DFT results

- CdNaRbSe$_{2}$ (space group I$\bar{4}$m2, tetragonal): r²SCAN+rVV10 volume 28.5 Å3/atom
- CsF$_{2}$K (space group Fd$\bar{3}$m, cubic): HSE volume 23.4 Å3/atom
- CrO$_{4}$RhSr (space group P2$_{1}$/m, monoclinic): r²SCAN+U calculated E$_{g}$^dir 1.99 eV
- KBaSb (space group F-43m): r²SCAN formation energy from the elements -0.98 eV per atom
- GeOsW (space group F$\bar{4}$3m, cubic): r²SCAN net magnetization 0.00 μ_B/atom
- AgAlCu$_{2}$Lu$_{2}$ (space group Cmcm, orthorhombic), ISPIN = 1: r²SCAN volume 17.6 Å3/atom
- Cl$_{3}$CoK (space group R$\bar{3}$c, rhombohedral): r²SCAN+U site magnetic moment (max.) 2.65 Bohr magnetons, magnetization 0.00 T, FM stabilisation energy against the most favourable competing order -68 meV per magnetic atom
- YPt (space group Pm-3m): r²SCAN G-modulus 40 GPa, modulus of elasticity 109 GPa
- LuNaO$_{4}$Ti (space group P4/nmm, tetragonal): HSE volume 12.1 Å3/atom
- AlFe$_{4}$Si$_{8}$ (space group P4/mmm, tetragonal): r²SCAN formation energy from the elements -0.18 eV per atom
- MnO$_{7}$V$_{2}$ (space group C2, monoclinic), element: Mn: PBEsol+U+V (U and V by linear response) maximum local magnetic moment (PBEsol+U+V) 2.71 Bohr magnetons
- MgO$_{4}$Os (space group I4$_{1}$md, tetragonal): r²SCAN volume 10.7 Å3/atom
- CsHg$_{2}$LiS$_{3}$ (space group Pmm2, orthorhombic): r²SCAN+rVV10 ρ$_{calc}$ 5.88 g/cc, energy above the convex hull of competing phases 79 meV/atom, cohesive energy (E$_{coh}$) 2.63 eV per atom
- Br$_{2}$I$_{3}$Si$_{2}$ (space group P$\bar{1}$, triclinic): r²SCAN+D4 ρ$_{calc}$ 3.60 g/cc
- KORb (space group P4/nmm, tetragonal): r²SCAN ρ$_{calc}$ 3.51 g/cc, energy above the convex hull of competing phases 23 meV/atom, cohesive energy (E$_{coh}$) 2.57 eV per atom
- sodium nickel oxide (space group Cmcm, orthorhombic): r²SCAN+U net magnetization 0.00 μ_B/atom
- Ga2Al4O9 (space group C2/m): r²SCAN formation energy from the elements -2.89 eV per atom
- BPRu$_{2}$ (space group Pmn2$_{1}$, orthorhombic): r²SCAN net magnetization 0.00 μ_B/atom
- Cd$_{2}$PdSr (space group Cmcm, orthorhombic): r²SCAN ρ$_{calc}$ 7.22 g/cc, energy above the convex hull of competing phases -23 meV/atom, cohesive energy (E$_{coh}$) 2.53 eV per atom, D(E$_{F}$) 0.55 per eV per atom
- CuNbSe$_{4}$Ta (space group P2/m, monoclinic): r²SCAN+rVV10 ρ$_{calc}$ 8.05 g/cc, energy above the convex hull of competing phases 39 meV/atom, cohesive energy (E$_{coh}$) 5.10 eV per atom, D(E$_{F}$) 0.43 per eV per atom
- MoTe3 (space group Cmcm): rev-vdW-DF2 calculated E$_{gap}$ 0.00 eV
- KIn(SO4)2 (space group R-3): r²SCAN calculated E$_{gap}$ 5.02 eV
- Li2Ba3Cd2S6 (space group R-3m): HSE calculated E$_{g}$^dir 3.08 eV
- YbBeGe (space group P4/nmm): the free ion's multiplets μ$_{eff}$ (free f ion, 300 K) 0.00 Bohr magnetons
- lead ferrocyanide (space group P$\bar{3}$, trigonal): r²SCAN volume 16.2 Å3/atom
- CuF$_{6}$Rb$_{2}$Sc (space group Fm$\bar{3}$m, cubic): r²SCAN+rVV10 net magnetization 0.00 μ_B/atom
- Be$_{2}$Sb$_{2}$Sr (space group P$\bar{3}$m1, trigonal): r²SCAN formation energy from the elements -0.41 eV per atom
- RbCr2SbSe2 (space group P-6m2): r²SCAN+rVV10 ρ$_{calc}$ 5.46 g/cc, energy above the convex hull of competing phases 38 meV/atom, cohesive energy (E$_{coh}$) 3.50 eV per atom
- BaLa2O4 (space group Pnma): r²SCAN+rVV10 volume 17.6 Å3/atom
- CaGe$_{2}$Ir$_{4}$Zn$_{2}$ (space group I4mm, tetragonal): r²SCAN formation energy from the elements -0.40 eV per atom
- RuS$_{4}$Ta$_{2}$ (space group Pnnm, orthorhombic): HSE calculated E$_{gap}$ 0.00 eV
- Bi2MnFeO6 (space group P1): r²SCAN+U formation energy from the elements -1.59 eV per atom